Formula, Space group, Method, B0 [GPa]
Ga₉ZnAs₉S, R3m, r2SCAN+rVV10, 75
AlTi₄C₂, Cmcm, DFT-r2SCAN, 169